| Crystal | Symmetry | Theory | Volume [Å³/atom] |
|---|---|---|---|
| La2Ag4Al3Sn | P-4m2 | r2SCAN | 22.1 |
| Y2Mg17Ru4 | I-42m, #121 | r2SCAN | 21.4 |